Calculated properties

Al on Hf's site next to Ta on Hf's site in HfO2 (Pca21) (charge -1, spin 1/2, about C1 symmetry, nucleus: Al with 6 O at 1.89 to 2.10 Å, part of the defect, 3.73 Å from the atom with the most spin) was studied in r²SCAN on HSE06 geometries (remark: the electron may be partly the host's own), where its spin density integrated over the atom's Voronoi cell equals 0.000 electrons.